DFT results

[HSE06+BSE] MgBa₂S₃ (P-3m1), on the lattice of Sr2MgS3: real part of the complex refractive index at 589 nm with excitonic effects = 2.640
[HSE06+BSE] AlGaScN₃ (Imm2), +1.5% uniaxial strain along [010]: real part of the complex refractive index at 589 nm with excitonic effects = 2.740